First-principles data

- KAl(CO3)2 (R-3m, rhombohedral), treated as non-magnetic: r²SCAN atomic volume 11.2 Å3/atom
- YbClF (P4/nmm, tetragonal): DD-RSH-CAM with spin-orbit coupling calculated bandgap 6.51 eV
- Li4Ni5O10 (C2/m): r²SCAN+U ΔHf -1.37 eV per atom
- W2Mn3B5 (Amm2): r²SCAN atomic volume 9.4 Å3/atom
- MnSbF8 (C2, monoclinic): r²SCAN+U+rVV10 density ρ 4.30 g/cm³, signed distance to the hull of all other phases (positive above) 40 meV per atom
- Pb2VTcO6 (P4/mbm, tetragonal): r²SCAN+U ΔHf -1.80 eV per atom
- YbIn2S4 (Cccm, orthorhombic): r²SCAN density ρ 5.28 g/cm³, signed distance to the hull of all other phases (positive above) 66 meV per atom, cohesive energy of the solid 3.85 eV per atom; vs experiment: YbIn2S4 (hexagonal): density = 5.46 g/cm³ (single crystal, X-ray density)
- Sc3Ti (P6_3/mmc, hexagonal): GGA-PBE magnetic moment per atom 0.00 Bohr magnetons per atom
- chalcopyrite CuAlSe2: HSEsol ΔHf -0.81 eV per atom
- EuIrZn2Sb (I4mm, tetragonal): r²SCAN maximum local moment m_max 6.78 Bohr magnetons, saturation magnetization 0.00 T, abs((N_↑ − N_↓)/(N_↑ + N_↓)) at EF 0.0 %, lowest energy among non-FM spin configurations, referenced to FM -7 meV per magnetic atom
- PrAlSi (I4_1md, tetragonal): r²SCAN (remark: 4f levels left out) calculated bandgap 0.00 eV
- RbBF4 (P4_2/nmc, tetragonal): evGW0 from PBE minimum direct band gap (evGW0) 13.32 eV
- Os4PbB4 (P4_2/n, tetragonal): GGA-PBE magnetic moment per atom 0.00 Bohr magnetons per atom
- perovskite KNiF3 (Pm-3m): r²SCAN+rVV10 signed distance to the hull of all other phases (positive above) -27 meV per atom
- LiMgMnTe3 (Cm, monoclinic): r²SCAN magnetic moment per atom 0.67 Bohr magnetons per atom
- Li2Cu7S6 (P3m1): r²SCAN atomic volume 15.4 Å3/atom